Computed values

Task: estimate the r²SCAN+U shifted to the HSE06 gap result for monoclinic La$_3$VO$_5$(OH)$_3$ in P2$_1$/m, #11.
Answer: refractive index along the b axis at 589 nm 1.91, refractive index at 589 nm in a direction 28° from the a axis 1.92 and principal refractive index at 589 nm (axis inclined 42° to c) 1.95

Task: estimate the r²SCAN+rVV10 shifted to the HSE06 gap result for orthorhombic HgScF$_5$ in Immm, #71.
Answer: a-axis refractive index at 589 nm 1.55, refractive index along the b axis at 589 nm 1.53 and RI at 589 nm (along c) 1.58

Q: What does r²SCAN+rVV10 shifted to the HSE06 gap give for Na2TlNp3Te6 in C2/m?
A: The principal refractive index at 589 nm (axis inclined 24° to c) is 2.98, the refractive index along the b axis at 589 nm is 3.59 and the refractive index at 589 nm in a direction 39° from the a axis is 4.11.

Q: What does r²SCAN shifted to the HSE06 gap give for monoclinic CsSb$_2$F$_7$ in C2/c, #15?
A: The principal refractive index at 589 nm (axis inclined 38° to c) is 1.60, the refractive index along the b axis at 589 nm is 1.65 and the refractive index at 589 nm in a direction 37° from the a axis is 1.67.